DFT results

compound	space group	case	functional	remark	Marcus activation energy for electron capture by the defect in charge state +2 [eV]
hexagonal La2O3	P-3m1	C on La's site, net spin 1 μB at charge +2 and 0 μB at charge +1	HSE06	the same atoms are lower as another defect; from an extrapolated curve; such barriers missed their lab check, and real ones can be far lower	2.09